BEEF-vdW gives Ga$_7$ZnTe$_8$ in #160 (compare: mixture) a formation energy calculated with the BEEF-vdW functional of -0.350 eV atom⁻¹, a BEEF-vdW ensemble standard deviation of the formation energy of 0.041 eV atom⁻¹, a spread in the energy relative to the mixture of competing phases of 23 meV per atom and a fraction of ensemble samples in which its formation from the competing phases is energetically favourable of 3 %.